When trigonal Pt3Ag2 (No. 164) is calculated with PBEsol, the mean density of states in a window of roughly ±0.2 eV centred on EF is 0.839 states/eV per atom. When orthorhombic Cd2SnS3 (No. 71) is calculated with r2SCAN, the cell volume per atom is 21.7 Å³ per atom. We ran r2SCAN on chalcopyrite zinc tin arsenide (+1% biaxial strain parallel to (001)) (remark: without LO-TO splitting) and found that its maximum zone-center phonon frequency (no LO-TO splitting) is 231 cm-1. We ran HSE06 on tetragonal Cu2GaBSe4 (No. 82) and found that its computed minimum direct band gap is 2.120 eV and its hole eff. mass (directional harmonic avg.) is 0.450 m_e. We ran PBEsol on tetragonal Rh2Cu3 (No. 139) (under 16 GPa) and found that its min. optical phonon freq. at Γ (imag. as negative) is 113.3 cm-1. We ran HSE06 on Cu3Sn2S2 (R-3m) and found that its enthalpy of formation is -0.04 eV per atom. When tetragonal lanthanum orthoantimonate (No. 88) is calculated with PBEsol, the low-frequency dielectric constant is 22.0. We ran EAM (force field) on tetragonal WPtNi2 (No. 119) (remark: without LO-TO splitting) and found that its maximum zone-center phonon frequency (no LO-TO splitting) is 255 cm-1. We ran LDA on trigonal tin(II) iodide (No. 156) (sheared by +1.12% between the [0001] and [1-100] axes) and found that its computed band gap Eg is 1.60 eV. Measurements on unstrained SnI2 (C2/m) find a band gap of 2.4 eV. When tetragonal ordered Mg0.6Zn0.4Se (No. 119) is calculated with HSE06 (remark: without LO-TO splitting), the maximum zone-center phonon frequency (no LO-TO splitting) is 343 cm-1. When tetragonal HgZnSn2Sb4 (No. 82) (sheared by +4.5% between the [110] and [001] axes) is calculated with HSE06 (remark: doubtful: the k-points may have missed a band edge, or a crossing of bands), the computed band gap Eg is 0.18 eV. We ran BLYP on trigonal ordered Cs0.5Li2.5Bi (No. 156) (remark: doubtful: the gap is so narrow that the bands may be crossed or inverted) and found that its computed minimum direct band gap is 0.063 eV. When K2PbHgCl6 (R3) is calculated with vdW-DF2, the cell volume per atom is 32.7 Å³ per atom. We ran HSEsol on hexagonal CaZnSi (No. 194) and found that its cell volume per atom is 20.7 Å³ per atom. When monoclinic Ca2MgB2O6 (No. 12) is calculated with PBEsol+D3(BJ) (remark: doubtful: it includes the strain energy of another functional's geometry), the enthalpy of formation is -2.98 eV per atom. When trigonal ordered InP0.5As0.5 (No. 156) (ε_biax = +2.4% in the (0001) plane, all other strains zero) is calculated with HSEsol, the computed band gap Eg is 0.49 eV. When Al2SnTe (I-42d) is calculated with PBEsol, the incompressibility is 45 GPa. When orthorhombic SrMgC4 (No. 65) is calculated with r2SCAN, the computed minimum direct band gap is 3.051 eV. When BeCd6SeTe6 (R3m) is calculated with r2SCAN, the enthalpy of formation is -0.50 eV per atom. We ran MACE-MPA-0+D3(BJ) (machine-learned potential) on hexagonal C6N6O3 (No. 176) (under 1 GPa) (remark: doubtful: it relaxed to a cell whose proportions differ from the given one's by over 8%) and found that its min. optical phonon freq. at Γ (imag. as negative) is 52.93 cm-1. We ran r2SCAN on rhombohedral Na2LaO6I (No. 148) (+2% biaxial strain parallel to (11-20)) and found that its low-frequency dielectric constant is 18.6. We ran r2SCAN on orthorhombic Ga2InAsSb2 (No. 44) (uniaxially strained by +4.5% along [001]) (remark: without LO-TO splitting) and found that its maximum zone-center phonon frequency (no LO-TO splitting) is 227 cm-1. We ran r2SCAN-L on Ti3Ni2PdGe3 (Amm2) and found that its enthalpy of formation is -0.61 eV per atom. When tetragonal NiPt (No. 123) (with the lattice vectors of RuPt) is calculated with HSEsol, the magnetic moment per atom is 0.73 μB/atom. In the lab, unstrained NiPt (disordered, Fm-3m) shows a saturation moment per atom of 0.25 μB (disordered, vibrating sample magnetometer). When YPtNi (Imma) is calculated with HSE06, the computed band gap Eg is 0.00 eV. We ran HSE06 on trigonal PbZrP2O8 (No. 164) (remark: without LO-TO splitting) and found that its maximum zone-center phonon frequency (no LO-TO splitting) is 1217 cm-1. When tetragonal CaPt3P (No. 107) is calculated with r2SCAN, the cell volume per atom is 17.4 Å³ per atom. When orthorhombic BeHgS2 (No. 31) is calculated with HSE06 (remark: doubtful: it includes the strain energy of another functional's geometry), the total energy with respect to the P-4m2 structure is -16.78 meV atom⁻¹. We ran PBEsol on NiAs-type PtSn (No. 194) and found that its min. optical phonon freq. at Γ (imag. as negative) is 76.83 cm-1. We ran r2SCAN on tetragonal RbMgH2F (No. 123) and found that its computed band gap Eg is 3.39 eV. We ran vdW-DF-cx on rhombohedral CaAl2TiO6 (No. 146) (remark: doubtful: it includes the strain energy of another functional's geometry) and found that its enthalpy of formation is -3.26 eV per atom. When BaCoPtP2 (I-4m2) is calculated with HSE06, the magnetic moment per atom is 0.43 μB/atom.